crystal	space group	method	result
ScRhZn₄	F4̄3m, #216	r2SCAN meta-GGA	minimum Zn–Zn interatomic distance 2.46 Å; minimum rhodium–zinc bond distance d_min 2.90 Å; minimum scandium–zinc bond distance d_min 2.91 Å
Cs₅Tc₂N₆	C2/c, #15	HSE06 hybrid DFT	calculated smallest valence-to-conduction band separation at the same k-point 1.46 eV
Ba₃Sr₃Ca₂	Immm, #71	r2SCAN meta-GGA	elastic stiffness C11 12.9 GPa; elastic stiffness C12 9.9 GPa; elastic stiffness C13 10.5 GPa; elastic stiffness C22 13.1 GPa; elastic stiffness C23 10.3 GPa; elastic stiffness C33 13.7 GPa
YNiCu	Pmma, #51	r2SCAN meta-GGA	unscreened free-carrier plasma energy ħω_p 4.08 eV; minimum unscreened plasma energy over polarizations 3.52 eV; plasmonic FOM (−Re ε/Im ε) at 633 nm 0.26; opaque-surface solar absorptance α_sol 38 %; VLT (10 nm film) 24 %; average imaginary part of the interband relative permittivity (800–2500 nm) 38
Pu2C3-type Th₂C₃	-	r2SCAN meta-GGA	real permittivity ε′ at 633 nm 5.5; dielectric loss factor ε″ at 633 nm wavelength 15
Ni₄Ir₂GaSi	P4̄m2, #115	r2SCAN meta-GGA	per-atom electron population of the occupied Ga(4p) states 2.5; normalized first moment of the occupied Ga 4p projected density of states about EF -4.46 eV; per-atom electron population of the occupied Si(3p) states 3.0; normalized first moment of the occupied Si 3p projected density of states about EF -5.42 eV
Nd₃AlC	Pm3̄m, #221	r2SCAN meta-GGA	imaginary dielectric function ε2 (interband only) at 0.5 eV 30; imaginary dielectric function ε2 (interband only) at 0.75 eV 33; imaginary dielectric function ε2 (interband only) at 1 eV 21; imaginary dielectric function ε2 (interband only) at 1.25 eV 16; imaginary dielectric function ε2 (interband only) at 1.5 eV 16; imaginary dielectric function ε2 (interband only) at 2 eV 20
Cd2MnSbO6	C2/m	r²SCAN+U	per-atom electron population of the occupied Sb(5p) states 1.1; occupied Sb 5p band center relative to the valence band maximum -4.98 eV; per-atom electron population of the occupied O(2p) states 5.2; occupied O 2p band center relative to the valence band maximum -2.69 eV